First-principles data

compound  space group  system  functional  remark  result
Ga₂PbSnP₂As₂  Cm, monoclinic  -  GGA-PBEsol  -  cell volume per atom 21.4 A^3/atom
ZrHf₄Se₁₀  P3̄m1, trigonal  -  HSE06@PBE  -  theoretical minimum direct band gap 2.033 eV
Mo3Fe3Ga2C2  P-4m2  -  MACE-MPA-0 (machine-learned potential)  -  VRH shear modulus G 96.11 GPa; VRH Young's modulus 253.0 GPa; elastic constant C11 404.1 GPa; elastic constant C12 145.2 GPa; elastic constant C13 146.0 GPa; elastic constant C33 384.4 GPa
In4B4As3Sb5  Pmm2  -  PET-MAD-S 1.6 (machine-learned potential)  -  formation energy from the elements 0.23 eV/atom
ZrHf₃O₈  Pmm2, orthorhombic  (010)-plane biaxial strain: +3%  r²SCAN+rVV10  doubtful  electron effective mass m* 1.14 m0
Co2P  Pnma  -1.2% biaxial strain in the (100) plane  GGA-PBEsol  doubtful  N(E) within ~0.4 eV of E_F 0.959 states/eV per atom
AlPTe₄  I222, orthorhombic  -  rev-vdW-DF2  -  formation energy from the elements -0.01 eV/atom
In2O2Te  I4/mmm  -  SevenNet-l3i5 (machine-learned potential)  -  elastic constant C44 7.37 GPa; Poisson's ratio (Voigt–Reuss–Hill average) 0.395; longitudinal acoustic velocity (polycrystalline average) 3.563 km/s; polycrystalline transverse sound velocity 1.485 km/s; Debye temperature from elastic constants 193.2 K
Ti₂HfPb₃O₉  P4/mmm, tetragonal  -  GGA-PBEsol  -  lowest optical phonon frequency at Γ (imaginary shown as negative) -198.4 cm-1
Mg₂SrF₆  P3̄m1, trigonal  -  GGA-PBEsol  -  mass density 3.846 g/cm³; mean nearest-neighbour distance 2.112 angstrom; a-axis lattice constant 3.776 angstrom; cell parameter along the c axis 8.750 angstrom; Mg-site bond length averaged over the 8 nearest neighbours 2.205 angstrom
Sn₄AgAuPd₄  Pm, monoclinic  -  optB88-vdW  -  cell volume per atom 20.5 A^3/atom
brownmillerite-type In₂Sr₂O₅  -  -  GGA-PBE  -  formation energy from the elements -2.11 eV/atom
SnGa  P6₃/mmc, hexagonal  -  GGA-PBE  -  a-axis lattice constant 4.412 angstrom; cell parameter along the c axis 5.941 angstrom; mass density 6.249 g/cm³; mean nearest-neighbour distance 2.949 angstrom
RbYCr2O6  P4/mmm  spins alternating (110) planes  GGA-PBE  -  maximum atom-resolved spin moment 1.497 μ_B; ΔE vs. ferromagnetic start -70.46 meV per Cr atom
AlGaIn₂As₃P  Cm, monoclinic  under biaxial strain of +2.4% in the (001) plane, other dimensions fixed  PBE0@PBE  -  theoretical bandgap 1.55 eV
ZnMgSe₂  R3m, rhombohedral  under biaxial strain of +1.5% in the (0001) plane, other dimensions fixed  PET-MAD-S 1.6 (machine-learned potential)  -  lowest optical phonon frequency at Γ (imaginary shown as negative) 58.12 cm-1